PuSb in Fm-3m, (001) surface, 9.2 Å film; HSEsol; calculated energy band gap 0.00 eV
Co2GaGe2 in #164, Ga(i)⁰, 30-atom supercell, referenced to the pure elements; HSE06 (remark: doubtful: it includes the strain energy of another functional's geometry); defect formation enthalpy ΔHf 2.46 eV